{"compound": "the transition state for diffusion of N into the Si/Ti-terminated TiSi(210) surface", "system": "axes b < c < a, the most weakly bound atom of an adsorbed layer of 5.1 N atoms/nm² (5 per cell), with the others left on the surface, between its most stable site on the surface and that up to 2.15 Å deep", "method": "rev-vdW-DF2", "vibrational wavenumber of N in the frozen host (lower of two modes normal to the path) [cm-1]": 508, "higher frequency of the two N modes orthogonal to the reaction coordinate in a rigid host [cm-1]": 665}